Computed values

α-cristobalite SiO2(101) with 4.9 single silanols per nm², Ru atom (in C5H5O3Ru; bonded to 3 C, and to 2 O of the surface) of the adsorbed product of the step O-Ru(C5H5)* + O3 → O-Ru(C5H5O3)* (earlier: RuCp2 binds at O-H and loses Cp as CpH), coverage 0.61 per nm² | PBEsol ΔSCF on r2SCAN+rVV10 geometries (remark: not checked against measurements; the product may have lower forms; about the mean of a spin-split line; less sure for a transition metal in a compound) | core-level Ru 3d5/2 binding-energy shift (relative to Ru bonded to 10 C in gaseous RuCp2): 0.85 eV
bare monoclinic-phase HfO₂ (001) substrate, Ru atom (bonded to 10 C) of intact adsorbed RuCp2, coverage 0.95 per nm² | PBEsol ΔSCF on r2SCAN+rVV10 geometries (remark: not checked against measurements; the surface is metastable, as it has a lower form; a bond of the surface opens; less sure for a transition metal in a compound) | core-level Ru 3d5/2 binding-energy shift (relative to Ru bonded to 10 C in gaseous RuCp2): 0.51 eV